Tl2Ta2(HP5O16)(PO4)2 (P21/m, #11) by DFT-r2SCAN → main component Vzz of the EFG tensor at Ta -3.19 ×10²¹ V/m², asymmetry parameter of the electric field gradient at Ta 0.82, modulus of the tantalum nuclear quadrupole coupling e²Qq/h 245 MHz, highest nuclear quadrupole resonance frequency of tantalum 48.7 MHz, main component Vzz of the EFG tensor at H 3.04 ×10²¹ V/m², asymmetry parameter of the electric field gradient at H 0.06
Cs3Y3NpSe8 (R-3m, #166) by r2SCAN+rVV10 → density of states effective mass for electrons 5.6 mₑ, NC (300 K) 3.4e+20 cm^-3, energy separation to the next conduction band of the same spin 0.02 eV, spin splitting between the conduction band edges 0.81 eV, effective hole mass 1.8 mₑ, valence band DOS mass 1.2 mₑ
Rb2NaCeF6 (I4/m, #87) by r2SCAN+U shifted to the HSE06 gap → refractive index at 589 nm (E ⊥ c) 1.45, refractive index along the c axis at 589 nm 1.46
Y3IrAg2In3 (P-62m, #189) by DFT-r2SCAN → E_f -0.6 eV/atom
Ag(IO3)2 (P21, #4) by DFT-r2SCAN → theoretical electronic band gap 0.7 eV
RhPd5Pt6 (Immm, #71) by r2SCAN + spin-orbit coupling → magnetic anisotropy constant K 4.42 MJ/m³, MCA energy 5.0 meV per magnetic atom, magnetic anisotropy field HK 33 T, κ (magnetic hardness) 6.99, theoretical limit of the magnetic energy product (BH)_max 23 kJ/m³, spin contribution to the magnetization 0.34 T
YMg6Ag4 (P-6m2) by DFT-r2SCAN → Im ε_inter at ħω = 0.5 eV 100, Im ε_inter at ħω = 0.75 eV 51, Im ε_inter at ħω = 1 eV 26, Im ε_inter at ħω = 1.25 eV 21, Im ε_inter at ħω = 1.5 eV 16, Im ε_inter at ħω = 2 eV 13
HgCdTe2 (Pbcn, #60) by r2SCAN+rVV10 → valence band DOS mass 2.8 mₑ, hole effective density of states (Nv) at 300 K 1.2e+20 cm^-3, valence-band separation Ev1 − Ev2 0.00 eV
Zr4V4Ni3Ru (Amm2, #38) by DFT-r2SCAN → per-atom electron population of the occupied Zr(4d) states 3.2, DOS-weighted average of E − EF over occupied Zr 4d states -1.85 eV, per-atom electron population of the occupied V(3d) states 3.9, DOS-weighted average of E − EF over occupied V 3d states -1.50 eV, per-atom electron population of the occupied Ni(3d) states 8.8, DOS-weighted average of E − EF over occupied Ni 3d states -2.34 eV
Pt2As (C2/m, #12) by DFT-r2SCAN → volume 17 Å3/atom
MnPtCuZn (F-43m, #216) by DFT-r2SCAN → logarithmic derivative of the magnetic moment with respect to volume 0.39, incompressibility K 151 GPa
Y2GaTe (Cmcm, #63) by r2SCAN+rVV10 → main component Vzz of the EFG tensor at Ga -3.93 ×10²¹ V/m², asymmetry parameter of the electric field gradient at Ga 0.83, modulus of the gallium nuclear quadrupole coupling e²Qq/h 16.3 MHz, highest nuclear quadrupole resonance frequency of gallium 9.01 MHz, main component Vzz of the EFG tensor at Te -1.38 ×10²¹ V/m², asymmetry parameter of the electric field gradient at Te 0.18